DFT results

HISS gives a neutral vacancy on the sulfur sublattice (site 2 of 4) in Sc$_{5}$S$_{7}$ [C2/m, monoclinic] (36 atoms per supercell) a density of states within about 0.4 eV of the Fermi level of 0.177 states/eV per atom.

DFT-HSE06 gives Zn$_{2}$SeTe [I$\bar{4}$2d, tetragonal] a hole mass (harmonic mean over directions) of 0.323 m_e.

DFT-HSE06 gives RbKPdBr$_{4}$ [Pmmm, orthorhombic] a lattice constant a of 4.491 Å, a lattice constant b of 7.499 Å and a lattice constant c of 7.722 Å.

DFT-HSE06 predicts that CdHgZn$_{2}$Te$_{4}$ [Cm, monoclinic] has a computed widest gap near the Fermi level of 1.245 eV and a computed gap between filled and empty levels of 1.245 eV.

HISS predicts that MoRu$_{4}$Al$_{3}$ [I4/mmm, tetragonal] has a computed band gap of 0.0 eV.

r2SCAN+rVV10 predicts that a two-dimensional structure of Mn$_{2}$Ga$_{2}$Se$_{5}$ [P$\bar{3}$m1, trigonal] (layer number N = 1) (remark: not the ground state) has a mean distance to the nearest neighbour of 2.471 Å, a height between the outermost atoms of 12.77 Å and a lattice constant a of 3.863 Å.

DFT-PBEsol gives V substituting for Mo in MoFeGa [P-62m] (1 in 9) (remark: doubtful: the average over energy may be far from the value at the Fermi level itself, and can even change the other way) a density of states within about 0.4 eV of the Fermi level of 0.557 states/eV per atom.

PET-MAD-S 1.6 (machine-learned potential) gives a Ru$_{2}$ZnAl$_{3}$(101) slab [P4/mmm, tetragonal] (8.7 Å thick film) a surface energy of 2.5 J/m2.

DFT-PBEsol gives a MgBe$_{2}$P$_{2}$(10$\bar{1}$1) slab [P$\bar{3}$m1, trigonal] (14.0 Å thick film) an electron affinity of 3.3 eV.

DFT-PBEsol gives Ir$_{4}$BiSb$_{3}$Se$_{4}$ [R3, rhombohedral] an energy of formation of -0.4 eV/atom.

DFT-HSE06 predicts that Cd substituting for Ga in Sc4Ru2GaSn [R-3m] (1 in 4) has a density of states within about 0.4 eV of the Fermi level of 0.396 states/eV per atom.

DFT-r2SCAN gives tantalum at the titanium position in Ti$_{2}$In$_{5}$ [P4/mbm, tetragonal] (1 out of 8) a density of states within about 0.4 eV of the Fermi level of 0.575 states/eV per atom.

DFT-HSE06 gives a neutral I vacancy in Ag2H2OFI [P21] (28-atom cell) a computed gap between filled and empty levels of 0.000 eV.

DFT-PBEsol gives a PtPd$_{3}$Ag$_{2}$(100) slab [P2$_{1}$/m, monoclinic] (7.9 Å thick film) a surface energy of 1.7 J/m2.

DFT (LDA) predicts that an InAu$_{2}$SnBi(010) slab [C2/m, monoclinic] (4.4 Å thick film) (remark: doubtful) has a density of states within about 0.2 eV of the Fermi level of 0.406 states/eV per atom.

DFT-HSE06 gives the neutral nitrogen interstitial in Zr$_{6}$TiC$_{7}$ [R$\bar{3}$m, rhombohedral] (42 atoms per supercell) a density of states within about 0.4 eV of the Fermi level of 0.152 states/eV per atom.

DFT-HSE06 predicts that a CdHg$_{2}$Zn$_{2}$S$_{5}$(11$\bar{2}$0) slab [R3m, rhombohedral] (6.0 Å thick film) has an ionization energy of 6.4 eV.

HISS predicts that the (010) surface of Ta6W5Mo [Immm] (6.8 Å film) (remark: doubtful) has a work function of 5.1 eV.

DFT (LDA) predicts that CaNi$_{2}$Ga$_{2}$ [Fmmm, orthorhombic] has a density of states within about 0.4 eV of the Fermi level of 0.595 states/eV per atom.

DFT-r2SCAN gives ZrNbFe$_{2}$P$_{2}$ [Pmn2$_{1}$, orthorhombic] a lattice constant a of 3.653 Å, a lattice constant b of 6.220 Å, a lattice constant c of 6.958 Å, a density of 7.516 g/cm³, a mean distance to the nearest neighbour of 2.370 Å and a mean distance from P to its 9 nearest neighbours of 2.487 Å.

HSE12s predicts that a neutral Pt-on-Ni antisite (site 2 of 3) in Ru3PtNi3Ge4 [P3m1] (33-atom cell) has a density of states within about 0.4 eV of the Fermi level of 0.490 states/eV per atom.

DFT-HSE06 gives ZrAuGa [P3m1] a density of states within about 0.4 eV of the Fermi level of 0.227 states/eV per atom.

DFT-HSE06 predicts that a neutral vacancy on the sulfur sublattice (next to 1 Pb and 5 Sn) in PbSn$_{4}$S$_{5}$ [I4, tetragonal] (30 atoms per supercell) (remark: doubtful: the cells may differ in a second way, such as a distortion that only some of them made, so their differences needn't come from the stated change) has a computed widest gap near the Fermi level of 0.422 eV and a computed gap between filled and empty levels of 0.422 eV.

LAK gives Li$_{2}$CaAg$_{2}$As$_{2}$ [R$\bar{3}$m, rhombohedral] a density of states within about 0.4 eV of the Fermi level of 0.069 states/eV per atom.